TiPt₃Al₂ in P-3m1, No. 164 | PBEsol | N(E) within ~0.2 eV of EF: 0.540 states/eV per atom
Heusler TiNi₂Ga in Fm-3m, No. 225, on the lattice of TiNi2Al | PBEsol | N(E) within ~0.2 eV of EF: 0.835 states/eV per atom | mean magnitude of the group velocity on the Fermi surface: 2.862 10⁵ m/s | maximum atom-resolved spin moment: 0.000 Bohr magnetons
RbCuMnN2 in P-4m2, at 6 GPa | LDA | N(E) within ~0.2 eV of EF: 0.682 states/eV per atom | spin polarization near EF: 19.74 % | maximum atom-resolved spin moment: 2.189 Bohr magnetons
Ta3Nb3C2N in P3 | LDA | N(E) within ~0.2 eV of EF: 0.338 states/eV per atom
Ti₄C₃N in Pm-3m, No. 221, on the lattice of Hf4C3N | PBE | N(E) within ~0.2 eV of EF: 0.288 states/eV per atom | arithmetic mean of the Voigt and Reuss shear moduli: 96.59 GPa | Young's modulus E in the Hill approximation: 216.7 GPa | second-order elastic constant C11: 166.4 GPa | second-order elastic constant C12: 59.86 GPa | second-order elastic constant C44: 143.8 GPa
BaMn2SbBi in P3m1, on the lattice of CaMn2SbBi | r2SCAN | N(E) within ~0.2 eV of EF: 0.240 states/eV per atom | maximum atom-resolved spin moment: 3.815 Bohr magnetons
Ba2HfTe4 in I4/mmm, +1.6% biaxial strain in the (001) plane | PBE (remark: doubtful) | N(E) within ~0.2 eV of EF: 0.094 states/eV per atom
ordered Mg₀.₂Cd₀.₈Ag in P4/mmm, No. 123, -1% biaxial strain in the (110) plane | PBE | N(E) within ~0.2 eV of EF: 0.248 states/eV per atom
Ni₂GaAs in Pmc2₁, No. 26 | PBE | N(E) within ~0.2 eV of EF: 0.375 states/eV per atom
RuCuGa6 in P-6m2 | PBE (remark: doubtful) | N(E) within ~0.2 eV of EF: 0.394 states/eV per atom
La₂MnAlO₆ in P4/mmm, No. 123, at 16 GPa | PBE | N(E) within ~0.2 eV of EF: 0.271 states/eV per atom | maximum atom-resolved spin moment: 1.955 Bohr magnetons
Tl2Cu2Cl3Br3 in Cm | LDA | N(E) within ~0.2 eV of EF: 0.623 states/eV per atom